First-principles data

We ran HSE06 + transition-state theory with r2SCAN prefactors on interstitial H in non-crystalline In-Zn oxide of metal ratio In:Zn = 2:1 (S6 (168-atom structural model)) (remark: a learned potential made the glass; the activation energy is too high, to judge by measurements) and found that its lg(D / cm² s⁻¹) at 100 °C for q = +1 is -15.2, its lg(D / cm² s⁻¹) at 200 °C for q = +1 is -12.4, its lg(D / cm² s⁻¹) at 300 °C for q = +1 is -10.6 and its lg(D / cm² s⁻¹) at 400 °C for q = +1 is -9.3.

When EtOH adsorbed on Ge(100)-(2×1), with one H on each dimer atom (molecular adsorption, coverage 0.78 nm⁻²) is calculated with rev-vdW-DF2//r2SCAN+rVV10 (remark: not checked against measurements), the adsorption energy, defined as E(adsorbate/surface) − E(surface) − E(free adsorbate) is -0.30 eV.

We ran rev-vdW-DF2 on SiH4 adsorbed on Si-terminated PtSi(011) (axes b < a < c) and found that its intramolecular Si–H bond length of the adsorbed species is 1.49 angstrom.

When an adlayer of dmap on Al/Ni-terminated NiAl(110) (1.64 nm² cell, dmap: 1-dimethylamino-2-propoxide) is calculated with RPBE//rev-vdW-DF2 (remark: not checked against measurements; the surface itself rearranges; at best metastable in rev-vdW-DF2; a forced packing, past saturation), the E_form per adsorbate (average), coverage 4.9 nm⁻², gas-phase references CH4, H2O, NH3 and H2 is 7.14 eV.

When the splitting of Zn(OH)(H2O)2-OZn(OH)(H2O)2 at the Zn-O linkage by aqueous HCl etchant (cluster model for IGZO, ITO and other In, Ga, Zn or Sn oxides) (reactants plus 3 explicit H2O, preformed etchant complex conc. 1 M, incoming group attaches to the metal first) is calculated with ωB97M-V/C-PCM//B3LYP-D4 (remark: this method missed its lab check; the change with temperature is unreliable; the metal has fewer neighbors than in many solids, so may react far more easily than its film; the metal may hold too few waters; ωB97M-V's barriers on metals are below measured ones; forms with a further bridge, which can be much lower, were left out), the log10 k (Eyring, per bond, k in s⁻¹, 80 °C, 1 M preassociated etchant) is 6.5.

We ran r2SCAN with semicore states on an O atom (bonded to 2 In, 1 Ga and 1 Zn at 2.00 to 2.24 Å) in a-In–Ga–Zn–O with cation ratio In:Ga:Zn = 4:1:1 (defect-free quenched configuration #2) (remark: such values missed their lab check; a learned potential made the glass) and found that its NQCC C_Q for ¹⁷O is -1.91 MHz.

We ran LDA on r2SCAN geometries on the coherent twin boundary on (111) in CdTe (cadmium(II) telluride) [F-43m, #216] (ortho-twin, ε⊥ = −3%, work term at constant σ⊥ included) and found that its potential energy offset for electrons across the fault, cation-face side minus anion-face side is 0.004 eV.

When the Ru vacancy on Ru/Si-terminated Pnma Ru2Si(010) (ideal cut) is calculated with RPBE (remark: the same calculation in r2SCAN missed its lab check on pure metals' adatoms; a lower path may exist; this ideal face wouldn't be stable in equilibrium), the diffusion barrier Em along [100] is 1.41 eV, the Q∥ (E_f + Em) for diffusion parallel to [100], stoichiometric crystal at 300 °C is 2.12 eV, the energy barrier to migration at right angles to [100] is 2.03 eV, the sum of formation and migration energies for diffusion across [100], stoichiometric composition at 300 °C is 2.73 eV and the migration barrier across [100] relative to the lowest metastable state on the path is 1.97 eV.

We ran PBEsol on r2SCAN+rVV10 geometries on perovskite SrTiO3 ((001) film clamped to the lattice of SrRuO3, space group Cc, pseudocubic axes a ≤ b) (remark: not checked against measurements; its symmetry isn't settled) and found that its mean Z*aa(O) is -3.18 e, its bb component of the Born effective charge tensor averaged over O sites is -3.18 e and its ⟨Z*cc⟩ of O is -3.25 e.

When the gas-phase reaction SiH2I2 → SiHI + HI is calculated with transition-state theory on CCSD(T)//ωB97M-V (remark: not checked against measurements; the saddle lies below the separated products), the log10 of the high-pressure-limit rate constant in s⁻¹ at 200 °C is -12.3, the log10 of the high-pressure-limit rate constant in s⁻¹ at 300 °C is -7.7 and the log10 of the high-pressure-limit rate constant in s⁻¹ at 400 °C is -4.4.

When P42/nmc tetragonal Hf0.5Zr0.5O2 containing 12.5% scandium and 12.5% niobium on the metal sites (no applied stress, one SQS realization with cell contents Hf12Zr12Sc4Nb4O64) is calculated with r2SCAN (remark: not checked against measurements), the average high-frequency dielectric constant ε∞ is 5.00.

When the gas-phase reaction HfCp2Me2 + NH3 → HfCpMe2(NH2) + CpH is calculated with transition-state theory on PBE0-D3(BJ) (remark: not checked against measurements; the barrier from the reactants' complex may be much higher), the log10 of the pseudo-first-order rate coefficient (s⁻¹) at 200 °C under 100 Pa of the co-reactant is -11.6, the log10 of the pseudo-first-order rate coefficient (s⁻¹) at 300 °C under 100 Pa of the co-reactant is -9.1 and the log10 of the pseudo-first-order rate coefficient (s⁻¹) at 400 °C under 100 Pa of the co-reactant is -7.3.

We ran rev-vdW-DF2 on the band of the scissor of SiH2 bonded to Cl and Ge (one mode per cell) at the reacting site after the step SiH2Cl2(g) → SiH2Cl* + Cl* (at the two atoms of one dimer (bare Si and bare Ge)) on otherwise H-passivated Si(001)-(2×1) surface (cell area 2.4 nm²) (remark: the product may have lower forms) and found that its harmonic vibrational wavenumber ν̃ is 893 cm-1.

When gaseous SiF3(OtBu) (name: (tert-butoxy)trifluorosilane) is calculated with ωB97M-V without VV10//ωB97X-D3(BJ), the permanent dipole moment is 3.12 D.

We ran r2SCAN+rVV10 on W_5 on clean distorted-cubic TaN(100) (unreacted adsorbed state) (remark: this method missed its lab check; rests on an intact structure that is metastable against reacting with the surface; the program warned about an electronic state; the slab's magnetism may be an artefact; a soft, vacancy-free slab, unlike the real crystal) and found that its energy of the heaped or upright form less the flat-lying form is -0.60 eV.

We ran HSE06 on Cl on O's site in amorphous In-Zn oxide (In:Zn = 1:1) (at an O site originally bonded to Zn at 1.97 Å, In at 2.17 Å, In at 2.17 Å, In at 2.22 Å) (remark: a learned potential made the glass; not checked against measurements; one site in one model) and found that its energy of the oxygen vacancy filling reaction with half a molecule of Cl2 (defect charge 0 unfilled and +1 filled, Fermi level at the conduction band minimum, negative if favoured) is -2.20 eV and its energy of the oxygen vacancy filling reaction with half a molecule of Cl2 (defect charge +2 unfilled and +1 filled, Fermi level at the conduction band minimum, negative if favoured) is -1.59 eV.